formula; symmetry; system; functional; lowest zone-center optical phonon frequency (negative if imaginary) [cm⁻¹]
CdCl2-type nickel dichloride; R-3m, No. 166; -1.5% equibiaxial strain in (0001); MACE-MPA-0+D3(BJ) (machine-learned potential); 156.0